Simulation summary

CsLiPdF6 (space group P312) by r²SCAN -> energy separation between the two highest valence bands 0.01 eV
C10H22N4O8 (space group P1) by r2SCAN+rVV10 -> energy separation between the two highest valence bands 0.15 eV
BaZnTe2O7 (space group Ama2) by r²SCAN -> energy separation between the two highest valence bands 0.00 eV
LiAgCl2 (space group I-42d) by r²SCAN -> energy separation between the two highest valence bands 0.15 eV
Pb2HgCl4 (space group C2/m) by r2SCAN+rVV10 -> energy separation between the two highest valence bands 0.72 eV
AgAlS2 (silver aluminum disulfide) (space group P3m1) by r²SCAN -> energy separation between the two highest valence bands 0.00 eV
TlCuHfSeS2 (space group Cmcm) by r²SCAN -> energy separation between the two highest valence bands 0.36 eV
Cs3LaCl6 (space group C2/c) by r2SCAN+rVV10 -> energy separation between the two highest valence bands 0.00 eV